{"compound": "Ni2Ge", "space_group": "P-62m", "system": "neutral Ni vacancy (12-fold site), 27-atom cell", "method": "r2SCAN+rVV10+SOC", "DOS near E_F (about ±0.4 eV) [states/eV per atom]": 0.443}
{"compound": "Y5Co2Pt", "space_group": "Fmmm", "system": "Fe substituting for Co, 1 in 8", "method": "DFT-PBEsol", "DOS near E_F (about ±0.4 eV) [states/eV per atom]": 0.925}
{"compound": "ZrMnFeP2", "space_group": "I-4m2", "system": "Hf substituting for Zr, 1 in 5", "method": "DFT-HSE06", "DOS near E_F (about ±0.4 eV) [states/eV per atom]": 0.297}
{"compound": "YSc3Zn8", "space_group": "P3m1", "method": "DFT-r2SCAN", "DOS near E_F (about ±0.4 eV) [states/eV per atom]": 0.723}
{"compound": "pyrite-type RuO2", "system": "strontium dopant on a ruthenium site (Sr_Ru), 1 in every 8 substituted", "method": "OFR2", "DOS near E_F (about ±0.4 eV) [states/eV per atom]": 0.623}
{"compound": "CoMgGe", "space_group": "P4/nmm", "system": "rhodium dopant on a cobalt site (Rh_Co), 1 in every 8 substituted", "method": "DFT-PBEsol", "DOS near E_F (about ±0.4 eV) [states/eV per atom]": 0.585}
{"compound": "BiSc5Te4", "space_group": "Immm", "system": "neutral antisite bismuth on the scandium sublattice (Bi_Sc) (site 2 of 3), 30 atoms/cell", "method": "DFT-PBEsol", "DOS near E_F (about ±0.4 eV) [states/eV per atom]": 0.670}
{"compound": "Cu3FeZr4", "space_group": "P4/mmm", "method": "TM", "DOS near E_F (about ±0.4 eV) [states/eV per atom]": 0.998, "degree of spin polarisation around E_F [%]": -0.99, "maximum site-projected spin moment [μB]": 1.225}
{"compound": "SrMg5", "space_group": "P4/mmm", "system": "K substituting for Sr, 1 in 9", "method": "DFT-PBEsol", "remark": "doubtful", "DOS near E_F (about ±0.4 eV) [states/eV per atom]": 0.473}
{"compound": "Ga4Y5", "space_group": "C2/m", "method": "DFT-PBEsol", "DOS near E_F (about ±0.4 eV) [states/eV per atom]": 0.827}
{"compound": "FeMn2As", "space_group": "F-43m", "method": "DFT-r2SCAN", "remark": "doubtful", "DOS near E_F (about ±0.4 eV) [states/eV per atom]": 0.504, "degree of spin polarisation around E_F [%]": 77.52, "maximum site-projected spin moment [μB]": 3.009}
{"compound": "Zr2Ag3", "space_group": "I4/mmm", "system": "V substituting for Zr, 1 in 10", "method": "r2SCAN+D3(BJ)", "DOS near E_F (about ±0.4 eV) [states/eV per atom]": 0.492, "degree of spin polarisation around E_F [%]": 11.26, "cell spin magnetic moment [μB]": 1.501, "maximum site-projected spin moment [μB]": 2.354}